DFT results

ZrNbSn2Sb2 (space group No. 99) by PET-OMat-S (machine-learned potential) => volume 23.2 Å³ per atom
CsKPdGe2 (space group No. 187), +1% biaxial strain in the (10-10) plane by DFT (PBEsol) => energy relative to the unstrained cell 2.095 meV/atom, mean in-plane stress, positive in tension 0.799 GPa
CaMgAu2Sn (space group No. 119) by optB86b-vdW => formation energy -0.59 eV per atom
AsP7S12 (space group No. 1) by r²SCAN+D3(BJ) => theoretical band gap 2.35 eV
Ta4C3Si (space group No. 25) by MS-PBEl => density of states within about 0.2 eV of the Fermi level 0.283 states/eV per atom
L21 GdPd2In, +2% biaxial strain in the (001) plane, other dimensions held by DFT (PBEsol) => net magnetic moment 1.79 μB per atom
ordered Al0.25Ga0.75P (space group No. 156), +1.8% shear strain between [0001] and [1-100] by DFT (PBEsol) => lowest optical phonon at the zone centre (negative if imaginary) 62.38 cm⁻¹
ThGeSe (space group No. 139) by HSE06 hybrid DFT => volume 23.9 Å³ per atom
Pb2Sb2O7 (space group Imma) by HSE06 hybrid DFT => theoretical band gap 3.14 eV
BaPbF4 (space group No. 123) by DFT-LDA => mean electronic relative permittivity 2.868, long-wavelength refractive index (mean over directions) 1.694, birefringence (extraordinary less ordinary index) -0.023
CaGaSi (space group No. 74) by SG4 => theoretical band gap 0.00 eV [experimental value: CaGaSi (phase not stated): band gap 0 eV (a metal, no gap)]
CaNi2AgZn2 (space group No. 164) by HSE03 => theoretical band gap 0.00 eV
PdF4 (space group No. 43), +0.8% biaxial strain in the (001) plane by optB88-vdW => energy relative to the unstrained cell 0.212 meV/atom, mean in-plane stress, positive in tension 0.874 GPa
2H-ScCuO2 (space group P63/mmc) by r2SCAN meta-GGA (remark: without LO-TO splitting) => highest zone-center phonon frequency 749 cm⁻¹
Ge2Sn2S3Se (space group No. 8) by N12 (remark: doubtful) => mean electron effective mass 0.37 electron masses
MgZr3C (space group No. 221) by BLYP => density of states within about 0.2 eV of the Fermi level 0.575 states/eV per atom
2H-TaS2, +1.5% biaxial strain in the (0001) plane by r²SCAN+D3(BJ) => density of states within about 0.2 eV of the Fermi level 0.804 states/eV per atom, energy relative to the unstrained cell 7.338 meV/atom, mean in-plane stress, positive in tension 4.011 GPa
Ag3InSb2 (space group No. 139) by HSE06 hybrid DFT => volume 24.0 Å³ per atom
NaBiF6 (space group No. 149) by DFT (PBEsol) => lowest optical phonon at the zone centre (negative if imaginary) 66.82 cm⁻¹
Ba2TeS (space group P4/mmm) by HSE06 hybrid DFT => theoretical band gap 2.53 eV
AlBP2 (space group No. 115), +0.5% biaxial strain in the (001) plane by DFT (PBEsol) (remark: without LO-TO splitting) => highest zone-center phonon frequency 662 cm⁻¹
BaSb2As2O11 (space group No. 166) by r2SCAN meta-GGA (remark: without LO-TO splitting) => highest zone-center phonon frequency 1061 cm⁻¹
YSeI (space group No. 59), -3% biaxial strain in the (001) plane, other dimensions held by r²SCAN+D3(BJ) => theoretical band gap 2.32 eV
SrIn5 (space group No. 191) by r2SCAN meta-GGA => formation energy -0.30 eV per atom